Relaxed structures from a DFT study of the reaction O-H* + O-Zn(OH)* → (O)2Zn* + H2O (condensation; following O-H* + ZnMe2 → O-ZnMe* + CH4 and then O-ZnMe* + H2O → O-Zn(OH)* + CH4; the grafted Zn is bonded to one O and two OH of the surface) on hydroxylated α-Al2O3(0001), with 15.3 bridging OH per nm²

They can include metastable forms, forms that only their symmetry keeps from distorting, and reference structures, such as a clean host or a free molecule. Many lattices were held, and may come from another functional. Learned potentials proposed many of the starting structures, and made any amorphous part.

A slab (49 Al, 19 H, 84 O and 1 Zn atoms), relaxed in r2SCAN+rVV10 with the first 35 atoms held:
153
Lattice="12.5758 0 0 -6.2879 10.891 0 0 0 22.5" pbc="T T F"
Al 0.001 0 6
Al 8.085 1.556 6
Al 3.594 3.112 6
Al -0.897 4.668 6
Al 7.187 6.224 6
Al 2.696 7.78 6
Al -1.796 9.335 6
O 11.002 0.59 6.137
O 1.299 1.069 6.137
O 3.871 1.453 6.137
O 6.511 2.146 6.137
O 9.383 2.625 6.137
O -0.621 3.009 6.137
O 2.019 3.702 6.137
O 4.892 4.181 6.137
O 7.464 4.565 6.137
O -2.472 5.258 6.137
O 0.401 5.737 6.137
O 2.972 6.121 6.137
O 5.612 6.814 6.137
O -4.091 7.293 6.137
O -1.519 7.677 6.137
O 1.121 8.369 6.137
O 3.994 8.848 6.137
O 6.565 9.233 6.137
O -3.37 9.925 6.137
O -0.498 10.404 6.137
O 2.074 10.788 6.137
Al 5.39 1.038 7.002
Al 0.899 2.594 7.002
Al 8.984 4.149 7.002
Al 4.492 5.705 7.002
Al 0.001 7.261 7.002
Al -4.49 8.817 7.002
Al 3.594 10.373 7.002
Al 2.694 0.521 7.277
Al 10.781 2.076 7.278
Al 6.288 3.632 7.276
Al 1.797 5.187 7.283
Al -2.695 6.74 7.28
Al 5.39 8.297 7.278
Al 0.901 9.853 7.278
O 4.279 0.065 8.28
O 6.787 0.556 8.277
O 9.6 0.93 8.271
O -0.216 1.626 8.277
O 2.295 2.117 8.274
O 5.106 2.485 8.275
O 7.868 3.177 8.275
O 10.38 3.671 8.276
O 0.612 4.05 8.284
O 3.377 4.734 8.272
O 5.889 5.226 8.271
O 8.698 5.599 8.274
O -1.115 6.294 8.29
O 1.394 6.785 8.285
O 4.209 7.156 8.274
O 6.975 7.846 8.278
O -3.088 8.334 8.283
O -0.285 8.711 8.284
O 2.477 9.396 8.284
O 4.993 9.894 8.275
O -4.771 10.266 8.274
Al 0.006 0.004 9.145
Al 8.09 1.556 9.14
Al 3.59 3.116 9.146
Al -1.793 9.334 9.143
Al -0.902 4.667 9.17
Al 7.186 6.219 9.151
Al 2.702 7.77 9.165
Al 5.386 1.043 9.601
Al 0.895 2.609 9.613
Al 8.975 4.151 9.604
Al 4.489 5.704 9.607
Al -0.004 7.252 9.606
Al -4.498 8.808 9.605
Al 3.602 10.366 9.599
O 8.372 0.132 10.441
O 4.71 4.066 10.447
O 2.977 6.342 10.45
O 11.188 0.476 10.456
O 1.106 0.968 10.454
O 3.865 1.671 10.451
O 6.697 2.028 10.46
O 9.195 2.519 10.454
O -0.626 3.235 10.469
O 2.205 3.594 10.465
O 7.451 4.785 10.45
O -2.298 5.138 10.458
O 0.2 5.642 10.499
O 5.8 6.704 10.452
O 8.297 7.182 10.465
O -1.505 7.904 10.513
O 1.278 8.263 10.494
O 3.803 8.74 10.462
O 6.566 9.461 10.454
O -3.191 9.82 10.452
O -0.682 10.302 10.477
Al 0.939 9.887 11.336
Al 2.676 0.53 11.374
Al 10.781 2.063 11.376
Al 6.284 3.626 11.374
Al -2.717 6.708 11.42
Al 5.4 8.307 11.382
Al 1.82 5.195 11.453
Al 12.551 0.02 11.715
Al 8.07 1.597 11.707
Al 3.579 3.119 11.702
Al 7.132 6.242 11.719
Al -1.867 9.376 11.694
Al -0.958 4.679 11.753
Al 2.709 7.762 11.754
O 5.121 2.616 12.545
O 4.277 7.327 12.534
O 4.057 0.001 12.619
O 6.979 0.438 12.619
H 4.777 0.659 12.62
O 9.599 1.079 12.552
O -0.423 1.537 12.621
O 2.433 1.998 12.585
H 0.324 2.161 12.642
O 7.656 3.102 12.617
O 10.505 3.505 12.604
H 8.402 3.729 12.633
O 0.601 4.227 12.594
O 3.191 4.59 12.631
O 6.016 5.095 12.599
O 8.644 5.742 12.558
O 6.77 7.776 12.616
O -2.973 8.238 12.594
H 7.543 8.368 12.629
O 2.267 9.319 12.603
O 5.136 9.787 12.595
H 3.03 9.924 12.638
O -4.77 10.438 12.554
H 3.901 5.247 12.708
O -1.471 6.128 12.686
O 1.717 6.618 12.66
O -0.335 9.018 12.703
Zn 0.021 7.128 12.912
H 7.501 0.143 13.373
H 9.778 1.36 13.45
H 2.802 1.737 13.432
H 5.271 2.905 13.446
H -1.66 3.232 13.43
H 6.433 4.813 13.418
H 5.512 9.482 13.426
H -0.276 9.629 13.444
H 0.864 4.49 13.479
H 8.908 5.904 13.463
H 4.419 7.45 13.471
H -2.671 7.969 13.464
H -4.612 10.707 13.459

A slab (49 Al, 19 H, 84 O and 1 Zn atoms), relaxed in r2SCAN+rVV10 with the first 35 atoms held:
153
Lattice="12.5758 0 0 -6.2879 10.891 0 0 0 22.5" pbc="T T F"
Al 0.001 0 6
Al 8.085 1.556 6
Al 3.594 3.112 6
Al -0.897 4.668 6
Al 7.187 6.224 6
Al 2.696 7.78 6
Al -1.796 9.335 6
O 11.002 0.59 6.137
O 1.299 1.069 6.137
O 3.871 1.453 6.137
O 6.511 2.146 6.137
O 9.383 2.625 6.137
O -0.621 3.009 6.137
O 2.019 3.702 6.137
O 4.892 4.181 6.137
O 7.464 4.565 6.137
O -2.472 5.258 6.137
O 0.401 5.737 6.137
O 2.972 6.121 6.137
O 5.612 6.814 6.137
O -4.091 7.293 6.137
O -1.519 7.677 6.137
O 1.121 8.369 6.137
O 3.994 8.848 6.137
O 6.565 9.233 6.137
O -3.37 9.925 6.137
O -0.498 10.404 6.137
O 2.074 10.788 6.137
Al 5.39 1.038 7.002
Al 0.899 2.594 7.002
Al 8.984 4.149 7.002
Al 4.492 5.705 7.002
Al 0.001 7.261 7.002
Al -4.49 8.817 7.002
Al 3.594 10.373 7.002
Al 2.695 0.521 7.278
Al 10.783 2.074 7.278
Al 6.285 3.631 7.279
Al 1.796 5.187 7.284
Al -2.69 6.742 7.275
Al 5.388 8.301 7.28
Al 0.898 9.852 7.277
O 4.274 0.067 8.275
O 6.785 0.564 8.272
O 9.6 0.934 8.277
O -0.214 1.618 8.277
O 2.298 2.111 8.275
O 5.1 2.498 8.287
O 7.863 3.183 8.283
O 10.378 3.668 8.273
O 0.615 4.035 8.268
O 3.379 4.741 8.288
O 5.887 5.233 8.291
O 8.697 5.597 8.276
O -1.113 6.284 8.266
O 1.408 6.779 8.282
O 4.212 7.157 8.293
O 6.964 7.84 8.291
O -3.094 8.334 8.272
O -0.285 8.71 8.263
O 2.486 9.408 8.276
O 4.995 9.894 8.274
O -4.77 10.262 8.274
Al 0.006 0 9.144
Al 8.085 1.553 9.142
Al -0.889 4.662 9.144
Al 7.192 6.219 9.147
Al -1.788 9.328 9.145
Al 3.573 3.117 9.17
Al 2.699 7.791 9.173
Al 5.374 1.038 9.595
Al 0.902 2.595 9.618
Al 8.985 4.147 9.598
Al 4.467 5.719 9.611
Al 0.011 7.236 9.605
Al -4.479 8.819 9.601
Al 3.59 10.374 9.606
O 0.191 5.593 10.434
O -1.509 7.881 10.44
O 1.297 8.295 10.41
O 6.575 9.462 10.448
O -0.693 10.304 10.444
O 8.35 0.139 10.454
O 11.192 0.47 10.462
O 1.127 0.952 10.461
O 3.875 1.674 10.467
O 6.688 2.034 10.455
O 9.188 2.516 10.455
O -0.638 3.207 10.452
O 2.197 3.582 10.467
O 4.703 4.111 10.496
O 7.455 4.807 10.469
O -2.298 5.133 10.451
O 2.991 6.355 10.52
O 5.768 6.695 10.55
O 8.313 7.187 10.458
O 3.806 8.755 10.474
O -3.171 9.789 10.46
Al 6.291 3.619 11.316
Al 2.728 0.48 11.385
Al 10.775 2.052 11.379
Al -2.636 6.724 11.386
Al 5.392 8.354 11.355
Al 0.881 9.881 11.356
Al 1.737 5.213 11.516
Al 0.009 0.047 11.712
Al 8.07 1.583 11.713
Al 3.527 3.105 11.749
Al -0.95 4.637 11.701
Al 7.246 6.297 11.715
Al -1.777 9.291 11.72
Al 2.525 7.77 11.755
H 3.017 9.993 12.55
O 6.859 0.527 12.593
O 9.59 1.075 12.55
O -0.429 1.542 12.623
O 2.463 1.908 12.607
O 5.139 2.841 12.606
O 7.675 3.136 12.586
O 10.475 3.52 12.579
H 8.471 3.703 12.587
O 0.534 4.162 12.608
O 8.754 5.767 12.557
O -1.283 6.162 12.614
O 1.414 6.691 12.571
O 6.765 7.794 12.612
O -2.895 8.176 12.612
O -0.223 8.976 12.585
O 2.264 9.38 12.576
O 5.175 9.803 12.618
O -4.756 10.39 12.559
O -2.204 10.806 12.621
H 4.928 0.386 12.658
H 0.283 2.207 12.676
O 3.017 4.523 12.681
O 6.185 5.179 12.746
H -0.364 6.534 12.655
O 4.154 7.496 12.712
H 7.491 8.445 12.657
H 0.217 8.12 12.769
H 5.54 2.028 12.931
Zn 4.368 5.632 12.988
H 7.14 0.097 13.409
H -1.708 3.278 13.423
H 6.628 4.593 13.38
H -2.454 7.912 13.426
H 5.65 9.517 13.405
H 9.781 1.286 13.464
H 2.831 1.693 13.468
H 0.736 4.582 13.451
H 8.942 6.023 13.461
H 4.122 8.089 13.472
H -4.567 10.671 13.455

A slab (49 Al, 19 H, 84 O and 1 Zn atoms), relaxed in r2SCAN+rVV10 with the first 35 atoms held:
153
Lattice="12.5758 0 0 -6.2879 10.891 0 0 0 22.5" pbc="T T F"
Al 0.001 0 6
Al 8.085 1.556 6
Al 3.594 3.112 6
Al -0.897 4.668 6
Al 7.187 6.224 6
Al 2.696 7.78 6
Al -1.796 9.335 6
O 11.002 0.59 6.137
O 1.299 1.069 6.137
O 3.871 1.453 6.137
O 6.511 2.146 6.137
O 9.383 2.625 6.137
O -0.621 3.009 6.137
O 2.019 3.702 6.137
O 4.892 4.181 6.137
O 7.464 4.565 6.137
O -2.472 5.258 6.137
O 0.401 5.737 6.137
O 2.972 6.121 6.137
O 5.612 6.814 6.137
O -4.091 7.293 6.137
O -1.519 7.677 6.137
O 1.121 8.369 6.137
O 3.994 8.848 6.137
O 6.565 9.233 6.137
O -3.37 9.925 6.137
O -0.498 10.404 6.137
O 2.074 10.788 6.137
Al 5.39 1.038 7.002
Al 0.899 2.594 7.002
Al 8.984 4.149 7.002
Al 4.492 5.705 7.002
Al 0.001 7.261 7.002
Al -4.49 8.817 7.002
Al 3.594 10.373 7.002
Al 2.696 0.517 7.28
Al 10.779 2.072 7.278
Al 6.291 3.631 7.278
Al 1.797 5.187 7.276
Al -2.694 6.744 7.278
Al 5.392 8.299 7.281
Al 0.898 9.856 7.279
O 4.275 0.07 8.278
O 6.787 0.561 8.273
O 9.6 0.93 8.276
O -0.214 1.618 8.279
O 2.295 2.117 8.278
O 5.109 2.493 8.276
O 7.87 3.179 8.277
O 10.379 3.665 8.274
O 0.613 4.042 8.281
O 3.381 4.734 8.281
O 5.892 5.228 8.281
O 8.703 5.599 8.277
O -1.117 6.288 8.272
O 1.4 6.78 8.281
O 4.208 7.153 8.282
O 6.973 7.847 8.282
O -3.092 8.34 8.277
O -0.286 8.711 8.276
O 2.479 9.401 8.278
O 4.992 9.89 8.278
O -4.773 10.269 8.279
Al 3.6 3.108 9.142
Al -0.913 4.665 9.146
Al 8.086 1.552 9.151
Al 7.198 6.227 9.154
Al 2.697 7.787 9.16
Al -1.8 9.341 9.161
Al 6.29 10.883 9.154
Al 5.392 1.035 9.611
Al 0.894 2.583 9.6
Al 8.98 4.146 9.607
Al 4.507 5.71 9.601
Al -0.011 7.277 9.593
Al -4.482 8.82 9.617
Al 3.588 10.365 9.609
O 8.357 0.122 10.449
O 0.184 5.622 10.43
O 11.19 0.465 10.462
O 1.112 0.972 10.474
O 3.873 1.685 10.453
O 6.699 2.042 10.455
O 9.189 2.513 10.456
O -0.628 3.207 10.461
O 2.219 3.606 10.452
O 4.709 4.088 10.48
O 7.469 4.795 10.461
O -2.283 5.125 10.467
O 2.977 6.335 10.463
O 5.803 6.705 10.47
O 8.31 7.185 10.467
O -1.517 7.886 10.461
O 1.305 8.254 10.46
O 3.807 8.732 10.464
O 6.575 9.46 10.47
O -3.182 9.81 10.474
O -0.683 10.293 10.45
Al 1.751 5.205 11.232
Al 2.707 0.527 11.417
Al 10.746 2.04 11.373
Al 6.314 3.64 11.389
Al -2.67 6.722 11.39
Al 5.391 8.3 11.387
Al 0.901 9.87 11.39
Al -0.007 0.027 11.727
Al 8.047 1.573 11.727
Al 3.629 3.109 11.711
Al -0.898 4.612 11.735
Al 7.182 6.255 11.722
Al -1.789 9.345 11.737
Al 2.655 7.778 11.754
O 9.581 1.069 12.543
O 5.157 2.662 12.542
O 6.91 0.463 12.574
O -0.495 1.518 12.648
O 2.497 2.043 12.624
H 1.687 2.581 12.616
O 7.679 3.109 12.622
O 10.503 3.524 12.592
H 8.446 3.709 12.637
O 0.655 4.136 12.59
O 6.053 5.123 12.609
O 8.72 5.77 12.575
O -1.293 6.143 12.63
H -0.447 6.621 12.597
O 1.481 6.683 12.595
O 4.215 7.309 12.575
O 6.772 7.772 12.628
O -2.898 8.195 12.615
O -0.244 8.988 12.62
O 2.284 9.326 12.607
O 5.154 9.775 12.609
H 3.036 9.943 12.624
O -4.765 10.482 12.603
O -2.219 10.877 12.595
H 4.824 0.592 12.669
H 0.089 2.285 12.738
O 3.246 4.665 12.684
H 3.987 5.311 12.672
H 7.519 8.395 12.663
H 0.188 8.156 12.851
H 7.153 0.087 13.424
H 6.452 4.815 13.428
H 5.57 9.495 13.43
H 9.782 1.263 13.458
H 5.311 2.78 13.478
H -1.761 3.269 13.463
H 8.865 6.078 13.47
H 4.359 7.619 13.471
H -2.49 7.958 13.453
H -4.559 10.874 13.456
Zn 1.66 5.221 13.744
